Calculated properties

| Compound | Space group | Theory | Density [g/cm3] | Cohesive energy [eV atom⁻¹] | measured |
|---|---|---|---|---|---|
| Sc2S3 | Immm, #71 | r²SCAN+rVV10 | 2.91 | 5.73 | Sc2S3 (Fddd): density = 2.91 g/cm³, cohesive energy = 5.71 eV per atom (heats of formation) |
| LaScSnO5 | Pbam | r²SCAN+rVV10 | 5.85 | 6.42 | - |